| compound | functional | work of separation [J/m2] | shortest distance across the interface [Å] | interface dipole potential [eV] |
|---|---|---|---|---|
| GeTe(110) (Fm-3m) grown on HfO₂(100) (P4₂/nmc) | r2SCAN+rVV10 | 0.719 | 1.89 | 1.35 |
| PtP₂(110) (Pa-3) grown on SnO₂(100) (P4₂/mnm) | r2SCAN+rVV10 | 1.60 | 1.57 | -1.28 |